Computed values

- HCl adsorption complex on clean Ru(0001), molecular adsorption, coverage 0.99 nm⁻²: rev-vdW-DF2 (remark: the same calculation in r2SCAN+rVV10 missed its lab check; at best metastable, as a reacted form is lower in r2SCAN+rVV10) electronic adsorption energy ΔE_ads, exothermic negative -0.36 eV
- acetic acid adsorbed on bare monoclinic ZrO2(-111), molecular adsorption, coverage 0.75 nm⁻²: ωB97M-V//r2SCAN+rVV10 (remark: at best metastable, as a reacted form is lower in r2SCAN+rVV10) electronic adsorption energy ΔE_ads, exothermic negative -1.69 eV
- HN(CH3)2 adsorbed on Si-terminated tetragonal MoSi2(112) precovered with 2.4 N(CH3)2 per nm², cell cross-section 1.24 nm^2: optB88-vdW//rev-vdW-DF2 (remark: the same calculation in rev-vdW-DF2 missed its lab check on clean surfaces) adsorbate binding energy (negative = attractive) -1.36 eV, adsorption energy penalty vs. the clean surface (positive = weaker binding) 0.06 eV
- Al(CH2CHCH2)(C2H5)2 adsorbate on the Al/Ni-terminated NiAl(110) facet: rev-vdW-DF2 (remark: this method missed its lab check) adsorbate binding energy (negative = attractive) -1.49 eV, formation energy referenced to solid Al and gas-phase CH4 and H2 4.67 eV
- C2H6 adsorbed on bare Mo(110), coverage 0.89 per nm², intact: r2SCAN+rVV10 (remark: this method missed its lab check) electronic adsorption energy ΔE_ads, exothermic negative -0.33 eV
- OH adsorbed on silicon (100)-(2×1) terminated with one F per dimer atom, molecular adsorption, coverage 0.85 nm⁻²: RPBE-D3//r2SCAN+rVV10 (remark: not checked against measurements; at best metastable, as a reacted form is lower in r2SCAN+rVV10; a bond of the surface opens) electronic adsorption energy ΔE_ads, exothermic negative -2.81 eV
- AlEt3 adsorbed on bare Cu2O(111), molecular adsorption, coverage 0.81 nm⁻²: ωB97M-V//r2SCAN+rVV10 (remark: not checked against measurements; distant slab atoms move, so it may depend on the cell's size; counts from the monomer, though the vapour can be largely dimers; the surface is metastable, as it has a lower form; at best metastable, as a reacted form is lower in r2SCAN+rVV10) electronic adsorption energy ΔE_ads, exothermic negative -3.30 eV
- SiH4 on CH2CHCH2-covered, Si-terminated CoSi2(111) (CH2CHCH2 coverage 6.3 nm⁻²), cell cross-section 1.12 nm^2: optB88-vdW//rev-vdW-DF2 (remark: the same calculation in rev-vdW-DF2 missed its lab check on clean surfaces; the surface itself rearranges; the search may have missed a lower arrangement of the layer) adsorbate binding energy (negative = attractive) -0.36 eV, adsorption energy penalty vs. the clean surface (positive = weaker binding) -0.10 eV
- cyclo[CH2CH2CH2CHCH] adsorbed on Ni(111): r2SCAN+rVV10//rev-vdW-DF2 (remark: the same calculation in rev-vdW-DF2 missed its lab check) adsorbate binding energy (negative = attractive) -1.35 eV, energy of formation from CH4(g) and H2(g) 4.08 eV
- HF adsorbed on GaN(0001) with 3/4 ML F (three F per four top Ga atoms), molecular adsorption, coverage 0.95 nm⁻²: rev-vdW-DF2//r2SCAN+rVV10 (remark: not checked against measurements; partly dissociated, with a bond stretched by over 18%; the slab has an unscreened polarization field; a bond of the surface opens) electronic adsorption energy ΔE_ads, exothermic negative -1.05 eV
- H2 adsorbed on Rh(111) precovered with 11.9 O per nm², 1.01 nm² cell: rev-vdW-DF2 (remark: this method missed its lab check on clean surfaces) adsorbate binding energy (negative = attractive) -0.10 eV
- pyridine adsorbed on α-cristobalite SiO2(101) with 4.9 Si-CH3 per nm², coverage 0.61 per nm², intact: RPA@PBEsol//r2SCAN+rVV10 (remark: not checked against measurements) electronic adsorption energy ΔE_ads, exothermic negative -0.27 eV
- imidazole adsorbed on bare Cu(111), molecular adsorption, coverage 1.14 nm⁻²: vdW-DF2 (remark: the same calculation in r2SCAN+rVV10 missed its lab check) electronic adsorption energy ΔE_ads, exothermic negative -0.64 eV
- cyclo[CH2CH2CH2CH2CH2CH2] adsorbed on Mo/N-terminated β-Mo2N(001): optB88-vdW//rev-vdW-DF2 (remark: the same calculation in rev-vdW-DF2 missed its lab check) adsorbate binding energy (negative = attractive) -0.79 eV, energy of formation from CH4(g) and H2(g) 3.04 eV
- HF adsorbed on bare zinc-blende ZnS(110), molecular adsorption, coverage 0.82 nm⁻²: r2SCAN+rVV10 (remark: this method missed its lab check) electronic adsorption energy ΔE_ads, exothermic negative -0.64 eV
- SiMe3(NEt2) adsorbed on hydroxylated anatase TiO2(001), with 4.7 terminal OH per nm², molecular adsorption, coverage 0.78 nm⁻²: rev-vdW-DF2//r2SCAN+rVV10 (remark: not checked against measurements; the real surface's reconstruction is left out; at best metastable, as a reacted form is lower in r2SCAN+rVV10) electronic adsorption energy ΔE_ads, exothermic negative -0.56 eV